DFT results

RPBE//r2SCAN+rVV10 gives initially clean InP(110) with 0.7 adsorbed HF molecules per nm² (1.47 nm^2 surface supercell) (remark: r2SCAN+rVV10 missed its lab check on level shifts) a vacuum level shift relative to the unmodified surface, referenced to the electrostatic potential deep in the slab of 0.26 eV.

transition-state theory on rev-vdW-DF2//r2SCAN+rVV10 predicts that the reaction C11H19O2* + H2O → Hthd + OH* at a full inhibitor layer of 2,2,6,6-tetramethyl-3,5-heptanedione (enol) (bound by Hthd → C11H19O2* + ½ H2; 1.3 per nm²) on bare (110) face of tungsten (1.48 nm² slab cell, gas phase at 10 Pa) (remark: r2SCAN+rVV10 missed its lab check on layers' densities and losses; a higher saddle may lie on the way) has an Arrhenius activation energy of the surface reaction starting from the adsorbed state at 250 °C of 0.49 eV, a log k (base 10, k in s⁻¹) for the surface reaction from the adsorbed state at 250 °C of 6.6, a common logarithm of the rate coefficient for the reverse process (per second) at 250 °C of 12.6 and a base-10 logarithm of the reactive sticking coefficient, 250 °C of -19.2.

PBEsol on HSE06 geometries gives Ti on Hf's site next to a vacancy of O in monoclinic HfO2 (P21/c) (charge -2, spin 1, on the O site with 4 Hf at a mean 2.20 Å, about C1 symmetry, nucleus: Hf with 6 O at 2.03 to 2.26 Å, 3.41 Å from the atom with the most spin) (remark: hardly checked against measurements for such a metal; the isotropic part lacks core polarization) a ¹⁷⁷Hf isotropic hyperfine parameter a_iso of -6.01 MHz and a ¹⁷⁷Hf anisotropic hyperfine parameter b (A∥ = a + 2b) of -0.35 MHz.

r2SCAN+rVV10 predicts that the reaction SiHCl(g) + H* → SiH2Cl* (insertion in a surface bond) at a surface Si atom at a step's edge on H-terminated 4H-SiC(000-1) with bilayer steps (periodic surface cell, 2.62 nm²) has a zero-point energy correction to the activation energy from the adsorbed state of -0.01 eV, a ZPE correction to the transition state energy, referenced to the separated reactants of 0.03 eV, a ΔZPE_ads before reaction of 0.04 eV and a ΔE_ZPE of the product state, referenced to the separated reactants of 0.09 eV.

HSE predicts that H interstitial in amorphous In-Zn-O (In:Zn = 1:1) (remark: a learned potential made the glass; not checked against measurements; the RPA puts such levels lower in energy; some of its traps are shallow in r2SCAN, and may ionise in a larger cell) has a standard deviation of the ε(+1/-1) transition level across defect sites of 0.26 eV, a standard deviation of the (+1/-1) charge transition level over sites, after any downhill hop in each charge state of 0.25 eV and a site-to-site standard deviation of the charge transition level ε(+1/-1) with the -1 state restricted to the hydride of 0.21 eV.

GGA-PBEsol gives zinc blende GaN with B on 8.33% of the cation sites (stress-free, one quasi-random Ga44B4N48 cell) (remark: not checked against measurements) a relative energy (wurtzite phase = 0) of 9.7 meV per formula unit.

ωB97X-D3(BJ) predicts that gaseous SnHEt2⁻ (singlet, anion of: diethylhydridotin) has a ZPE of 3.651 eV.

HSE06 on r2SCAN+rVV10 geometries gives Mg/Si co-substituted AlN in the layered hexagonal phase, kept flat, with cation-site fractions of 4.17% and 4.17%, respectively (zero stress, one Al44Mg2Si2N48 special quasirandom structure (SQS)) (remark: not checked against measurements) a relative energy (wurtzite phase = 0) of 222.6 meV per formula unit.

rev-vdW-DF2 gives SiF adsorbed on Si-terminated C49-TiSi2(021) (axes a < c < b) a nearest-neighbor distance from adsorbate Si to surface Si of 2.48 Å, a nearest-neighbour Si_ads–Ti_surf distance of 2.69 Å and a fluorine–silicon bond length in the adsorbate of 1.62 Å.

detailed balance with unit sticking on rev-vdW-DF2 gives CO2 on Si-terminated NbSi2(10-12) (remark: this method missed its lab check on binding energies; the surface itself rearranges; some starts fell apart, so it may be short-lived) a log10 of the desorption rate constant in s⁻¹ at 200 °C of 10.2, a log10 of the desorption rate constant in s⁻¹ at 300 °C of 11.2 and a log10 of the desorption rate constant in s⁻¹ at 400 °C of 11.8.

rev-vdW-DF2 gives an ordered monolayer of the amine C18H39N (R-NH2 → RNH2*, R = octadecyl) on bare Co(0001) (3.81 molecules per nm², 1 per cell) (remark: not checked against measurements) a SAM formation energy per molecule vs the unfunctionalized surface and gas-phase precursor (negative if exothermic) of -2.21 eV, an area-normalized reaction energy with respect to the uncoated substrate and the vapor (negative values favorable) of -8.4 eV/nm² and a WF of the uncoated surface of 5.22 eV.

r2SCAN + defect scattering theory predicts that substitutional phosphorus on the silicon site in ZrSi2 (No. 63) (Si (4c), 1NN: Si, 2.39 Å) (remark: not checked against measurements) has a direction-averaged residual resistivity per atomic percent in the dilute limit of 3.56 μΩ cm per at.%, a specific residual resistivity along the a axis (dilute limit) of 3.06 μΩ cm per at.%, a residual resistivity increase per at.% of defects along [010], dilute limit of 5.49 μΩ cm per at.% and a dilute-limit defect resistivity per at.% for current along c of 2.13 μΩ cm per at.%.

HSE gives an O vacancy with added H and F near the interface of amorphous Al2O3 on bixbyite In2O3(001) (0.1 Å into the amorphous Al2O3 from interface 1) (remark: one site in one model) a M_tot (spin) for charge state +2 of 0.00 μ_B.

RPBE//rev-vdW-DF2 gives the elementary step CCCC_ad → 2 C2_ad on Al-terminated Al3Ta(110) (remark: not checked against measurements) a reaction energy at infinite separation of the adsorbed species of 0.09 eV.

r²SCAN gives a substitutional H on an O site in amorphous indium gallium oxide (In/Ga = 1/2) (charge +1, H coordinated by Ga at 1.66 Å and In at 1.95 Å, nearest-neighbour O of H at 2.70 Å) (remark: a learned potential made the glass; this method's wavenumbers just missed their lab check) a highest H vibrational frequency in the harmonic approximation of 1581 cm-1 and a Bader charge of H of -0.45 e.

GGA-PBEsol predicts that Sc-substituted wurtzite AlN (25% cation-site substitution) ((0001) film, -3% epitaxial strain, one Al36Sc12N48 SQS supercell) (remark: not checked against measurements) has an a-axis lattice constant of 3.130 Å and a lattice constant c of 5.143 Å.

HSE06+rVV10 on r2SCAN+rVV10 geometries gives single Zn atom on freestanding 1H-MoS2 monolayer with an S divacancy formed by removing the top and bottom S atoms of one column (remark: not checked against measurements; assumes that the spin changes freely) a trans-sheet penetration energy barrier measured from the as-landed position of 2.65 eV.

r2SCAN on r2SCAN+rVV10 geometries predicts that the reaction Si-C + NH3 → Si-NH2 + H-C of one molecule with one Si-C bond in a-SiC:H with 42 at.% H (modeled as Si40C44H60) (single typical site, bond length 1.91 Å, first shell of target Si: 4 C, of leaving C: 1 H and 3 Si, angles to the bond at C: 107°, 111°, 115°) (remark: barely checked against measurements; the glass is a bond-switching model; probably about 0.2 eV too low, to judge by coupled cluster on molecules) has an energy of the transition state with respect to the separated reactants (free molecule and glass) of 4.13 eV and an activation barrier ΔE‡ referenced to the molecule's most stable precursor state at the bond of 1.97 eV.

r2SCAN+rVV10 gives Zr(NEtMe)4 adsorbed on α-quartz SiO2(0001) with 9.7 geminal silanols per nm² (0.70 intact molecules per nm²) (remark: this method missed its lab check; at best metastable, as a reacted form is lower in r2SCAN+rVV10) an adsorption energy, defined as E(adsorbate/surface) − E(surface) − E(free adsorbate) of -0.84 eV.

LC-ωPBE-D3(BJ)/SMD//B3LYP-D4 predicts that the Si–O bond-breaking reaction of water with SiF3-OSi(OH)3 (a cluster mimicking SiO2) promoted by aqueous ethane-1,2-diamine (explicit solvation by 3 further H2O, 1 mol dm⁻³ etchant, by an associative mechanism) (remark: this method missed its lab check) has a free energy of adduct intermediate IM3 with respect to the isolated reactants at 25 °C of -61.9 kJ mol⁻¹, a Gibbs energy ΔG of the fourth TS (silicon–oxygen bond cleavage and hydrogen transfer) relative to the separate reactants at 25 °C of -27.0 kJ mol⁻¹ and a free energy of the product complex with respect to the isolated reactants at 25 °C of -60.3 kJ mol⁻¹.

ωB97X-D3(BJ) predicts that gaseous HfCp2(OH)⁺ (singlet, cation of: bis(cyclopentadienyl)(hydroxo)hafnium) has a ZPE of 4.993 eV.

rev-vdW-DF2 predicts that outward N diffusion at Rh(111) (subsurface (up to 2.15 Å deep) → surface, most stable site of each, for the weakest-bound N at 5.3 atoms/nm² (3/cell), others still adsorbed) (remark: not checked against measurements) has an overall ΔE‡ (no ZPE correction) of 0.58 eV, a ZPE correction to Ea of -0.03 eV and a pre-exponential factor at 300 °C of 8.9e+12 s⁻¹.

r²SCAN predicts that the 108 O atoms in amorphous Ga2O3 (defect-free, quenched sample 3) (remark: such values missed their lab check; a learned potential made the glass) has an absolute oxygen-17 quadrupolar coupling C_Q averaged over all oxygen atoms of 5.03 MHz, a mean oxygen-17 quadrupolar coupling magnitude C_Q for the 96 atoms with 3 metal nearest neighbours of 5.23 MHz and a mean oxygen-17 quadrupolar coupling magnitude C_Q for the 11 atoms with 4 metal nearest neighbours of 3.25 MHz.

DFT-LDA predicts that La-doped antipolar orthorhombic Pbca Hf0.5Zr0.5O2 with 6.25% La on the cation sites and 1.56% charge-compensating O vacancies on the O sites (epitaxial constraint: polar phase (001), biaxial strain -2%, orientation of lowest energy for this phase, 1 SQS, Hf15Zr15La2O63) (remark: not checked against measurements) has a shortest pseudocubic lattice parameter of 4.922 Å, a length of the middle pseudocubic axis of 5.121 Å and a longest pseudocubic lattice constant of 5.231 Å.

PBEsol on HSE06 geometries gives a zinc vacancy defect in zincite (ZnO) (charge 0, spin 1, about Cs symmetry, nucleus: O with 3 Zn at 1.89 to 1.90 Å, 3.51 Å from the atom with the most spin) an isotropic ¹⁷O hyperfine constant A_iso of -3.55 MHz, an anisotropic ¹⁷O hyperfine coupling constant b (A∥ = a + 2b) of -7.74 MHz, a quadrupolar coupling constant χ of oxygen-17 of 2.09 MHz and a Voronoi atomic spin population ρ of 0.118 electrons.

a collision-limit estimate on ωB97M(2)//PBE0-D3(BJ) gives the gas-phase reaction CuCl(PEt3) → CuCl + PEt3 (remark: not checked against measurements) a log10 of the upper-bound first-order rate constant (s⁻¹) in the high-pressure limit at 200 °C of -9.7, a log10 of the upper-bound first-order rate constant (s⁻¹) in the high-pressure limit at 300 °C of -4.8 and a log10 of the upper-bound first-order rate constant (s⁻¹) in the high-pressure limit at 400 °C of -1.4.

harmonic transition-state theory on RPBE//rev-vdW-DF2 predicts that TiBr* + H* → Ti* + HBr* on Al3Ti (110), Al-terminated surface (remark: the saddle is mainly another motion than the bond's breaking) has a log10 of the site-normalized backward rate constant in s⁻¹ at unit coverages, 300 °C of 12.2.

HSE gives V_N defect in the interface region of SiO2 on GaN(1-100) (4.4 Å inside the GaN layer from interface no. 2, 4-fold Ga coordination) (remark: one site in one model) a M_tot (spin) for charge state +2 of 1 μ_B, a closest Ga–Ga distance across the vacancy at charge +2 of 3.48 Å and a largest atomic Hirshfeld spin population, on Ga, charge state +2 of 0.16 μ_B.

ωB97M(2)//PBE0-D3(BJ) gives the gas-phase reaction SbH2(NEtMe) → SbH2(NHMe) + C2H4 (remark: not checked against measurements) a reaction enthalpy change, ΔH_rxn (298 K) of 79.4 kJ mol⁻¹.

transition-state theory on optB88-vdW//r2SCAN+rVV10 (no better than guessing on published processes) gives the initial uptake of (benzene)(1,3-cyclohexadiene)ruthenium after the inhibitor acetic acid (100 Pa; a layer with a one-molecule gap in each cell wherever it stays) on uncovered TiN(100) compared with amorphous SiO2 having an OH density of 4.1 nm⁻² (p_precursor = 10 Pa) (remark: r2SCAN+rVV10 missed its lab check on sticking probabilities; first steps on ideal surfaces, not a film's selectivity; one patch of a glass that a learned potential made; the limits are for a further step that takes 1 s or no time; the slab has a lower form; this approach missed its lab check on selectivity; uptake on SiO2 is rough; uptake on TiN(100) is rough) a lower limit of log10(uptake rate on TiN(100) / uptake rate on SiO2) at 150 °C of 6.7 and an upper limit of the common logarithm of the ratio of the uptake rate on the (100) surface of TiN to that on SiO2 at 150 °C of 18.8.

LDA on rescaled PBEsol geometries predicts that the (7 -1 1) free surface of Cu (No. 225) (miscut from (100), without reconstruction) (remark: not checked against measurements) has a work function φ of 4.8 eV.

B2GP-PLYP-D3(BJ)//ωB97X-D3(BJ) predicts that the gas-phase dissociative ionization e⁻ + HfI(NMe2)2 → Hf(NMe2)2⁺ + I + 2 e⁻ (remark: not checked against measurements) has a thermodynamic energy threshold E_thr at 0 K of 9.55 eV.